## Ag7AuCuSn2 [Cm]
SG4 results
remark: doubtful: it includes the strain energy of another functional's geometry
mixing energy relative to Au8CuSn2 and Ag8CuSn2 in the C2/m structure: -10.33 meV per atom